Calculated properties

[r²SCAN] RbAlBP₂O₈(OH) (space group No. 14): E_above_hull = 0.0 meV atom⁻¹, cohesive energy E_c = 5.56 eV atom⁻¹, mass per unit volume = 3.07 g/cm3